compound  system  method  remark  result
the aqueous cleavage of the Ge-O bond of GeH2(SiH3)-OH (a cluster model of SiGe) by HF  3 further explicit waters, etchant at 1 mol/L, associative path  r²SCAN-D4/SMD//B3LYP-D4  this method missed its lab check  ΔG‡(25 °C, largest rise from reactants or any earlier minimum) 50.9 kJ mol⁻¹; log10 of the Eyring rate constant per bond (s⁻¹) at 25 °C and 1 M etchant 3.9
aqueous cleavage of the Si-O bond of Si(OSi(OH)3)F2-OSi(OH)3 (a cluster model of SiO2) by water  3 further explicit waters, in pure water, associative path  PBE0-D3(BJ)/SMD//B3LYP-D4  this method missed its lab check  ΔG‡(25 °C, largest rise from reactants or any earlier minimum) 43.9 kJ mol⁻¹; log10 k (Eyring, per bond, k in s⁻¹, 25 °C, pure water) 5.1
Si–Si oxidation by HO2⁻(aq) in silicon modeled as the SiH2(OH)-SiH2F cluster  3 further explicit waters, etchant at 1 mol/L, multistep oxidation  ωB97M-V/C-PCM//B3LYP-D4  this method missed its lab check  ΔG‡(25 °C, largest rise from reactants or any earlier minimum) 27.0 kJ mol⁻¹; log10 of the Eyring rate constant per bond (s⁻¹) at 25 °C and 1 M etchant 8.1
aqueous-phase silicon–nitrogen bond hydrolysis assisted by H2SO4 in silicon nitride modeled as the Si(OH)3-NHSiH3 cluster  3 further explicit waters, etchant at 1 mol/L, its parts already together, associative path  ωB97M-V/SMD//B3LYP-D4  this method missed its lab check; ωB97M-V's Si-N barriers are far below those from measured etch rates  ΔG‡(25 °C, largest rise from reactants or any earlier minimum) 28.2 kJ mol⁻¹; base-10 logarithm of the per-bond Eyring rate in s⁻¹ at 25 °C and a pre-associated etchant concentration of 1 mol L⁻¹ 7.9